{"formula": "boron diffusion via Si¹⁺–Si¹⁺–O in model A of the Si(110)/SiO2 interface (entry 29, d(Si–Si) = 2.38 Å, ∠Si–O–Si = 143°)", "xc": "HSE06 (VASP, on relaxed structures, force limit: 0.028)", "diffusion barrier [eV]": 1.27}
{"formula": "Ga migration along the Si⁰–Si³⁺–O path at the Si(110)/SiO2 interface (model A, entry 34, Si–Si = 2.42 Å, Si–O–Si = 143°)", "xc": "HSE06 (CP2K, on relaxed structures, auxiliary basis: admm-tzp, cutoff ry: 1600, spin orbit: False)", "diffusion barrier [eV]": 1.69}